Computed values

hexagonal Gd2O3 (P-3m1), at 600 K by DFT-r2SCAN → third-order anharmonic force in classically sampled thermal configurations as a percent of the harmonic force 22, percentage share of four-phonon interactions in the scattering of heat-conducting phonons 21, percentage of κ_lat carried by phonon coherences 16
FeSbSe (P21/c), electrons by r²SCAN+SOC (remark: The undoped crystal's own electrons and holes change the coefficient by 10 μV/K or more up to 10¹⁹ per cm³ at 600 K and up to 10²⁰ at 900 K, and the second set's often at heavier doping and lower temperature too. Those values hang on the gap, and on giving electrons and holes the same relaxation time. r2SCAN usually makes a gap too narrow) → Seebeck coefficient at 900 K and a carrier concentration of 1e+18 cm⁻³ -169 μV/K, Seebeck coefficient at 900 K and a carrier concentration of 1e+19 cm⁻³ -247 μV/K, Seebeck coefficient at 900 K and a carrier concentration of 1e+20 cm⁻³ -417 μV/K, Seebeck coefficient at 900 K and a carrier concentration of 1e+21 cm⁻³ -254 μV/K
La2AgPtO6 (C2/m) by r²SCAN and HSE06 → ε_s 21.7
Cu3Mg(OH)6Cl2 (P-3m1) by r²SCAN+rVV10 → Cu RMS displacement per axis at 0 K 0.045 Å, Mg RMS displacement per axis at 0 K 0.054 Å, O RMS displacement per axis at 0 K 0.058 Å, H RMS displacement per axis at 0 K 0.133 Å, Cl RMS displacement per axis at 0 K 0.061 Å